crystal, symmetry, system, measured, theory, computed E_gap [eV]
Zn₂STe(11-20) surface, P3m1, 8.1 Å thick film, bulk ZnS0.5Te0.5 (alloy): band gap = 2.36 eV, revPBE, 2.06